{"compound": "hexagonal MoZrSe4", "space_group": "P-6m2", "system": "under biaxial strain of -2% in the (0001) plane", "method": "rev-vdW-DF2", "minimum optical phonon frequency ω_min at the Γ point (imaginary modes negative) [cm⁻¹]": 20.19}
{"compound": "Al3P2N", "system": "sheet", "method": "HSE06@PBE", "electron affinity (EA) [eV]": 2.5}
{"compound": "monoclinic NbTe2", "system": "under biaxial strain of +1.6% in the (001) plane", "method": "optB88-vdW", "N(E) within ~0.2 eV of EF [states/eV per atom]": 0.488, "E_strain [meV per atom]": 3.714, "average in-plane normal stress (+ tensile, − compressive) [GPa]": 1.219}
{"compound": "monoclinic AuAg3Sn4", "space_group": "P2/m", "method": "LAK", "remark": "doubtful: it includes the strain energy of another functional's geometry", "formation energy from the elements [eV atom⁻¹]": 0.2}